Ag with Pd in solid solution (700 K)
functional: DFT-r2SCAN
ΔG_seg at grain boundaries: -0.026 eV
solute segregation energy at the strongest trapping site: -0.025 eV
volume change per dissolved impurity atom: -3.04 Å^3

Cu with Zr in solid solution (900 K)
functional: DFT-r2SCAN
ΔG_seg at grain boundaries: -0.986 eV
solute segregation energy at the strongest trapping site: -1.22 eV
volume change per dissolved impurity atom: 11.8 Å^3

Ag with C in solid solution (450 K)
functional: DFT-r2SCAN
ΔG_seg at grain boundaries: -0.260 eV
solute segregation energy at the strongest trapping site: -0.491 eV
volume change per dissolved impurity atom: 10.6 Å^3

Pd in Ni at 600 K
functional: DFT-r2SCAN
ΔG_seg at grain boundaries: -0.395 eV
solute segregation energy at the strongest trapping site: -0.669 eV
volume change per dissolved impurity atom: 5.12 Å^3

Ag with Sn in solid solution (600 K)
functional: DFT-r2SCAN
ΔG_seg at grain boundaries: -0.141 eV
solute segregation energy at the strongest trapping site: -0.277 eV
volume change per dissolved impurity atom: 5.85 Å^3

Cu with Ti in solid solution (900 K)
functional: DFT-r2SCAN
ΔG_seg at grain boundaries: -0.402 eV
solute segregation energy at the strongest trapping site: -0.527 eV
volume change per dissolved impurity atom: 5.16 Å^3

Cu with Sn in solid solution (650 K)
functional: DFT-r2SCAN
ΔG_seg at grain boundaries: -0.601 eV
solute segregation energy at the strongest trapping site: -1.01 eV
volume change per dissolved impurity atom: 10.6 Å^3

Ni with Ag in solid solution (400 K)
functional: DFT-r2SCAN
ΔG_seg at grain boundaries: -0.641 eV
solute segregation energy at the strongest trapping site: -0.917 eV
volume change per dissolved impurity atom: 6.73 Å^3

Al with Mg in solid solution (550 K)
functional: DFT-r2SCAN
ΔG_seg at grain boundaries: -0.323 eV
solute segregation energy at the strongest trapping site: -0.421 eV
volume change per dissolved impurity atom: 5.55 Å^3

Sc in Ni at 600 K
functional: DFT-r2SCAN
ΔG_seg at grain boundaries: -0.919 eV
solute segregation energy at the strongest trapping site: -1.04 eV
volume change per dissolved impurity atom: 7.51 Å^3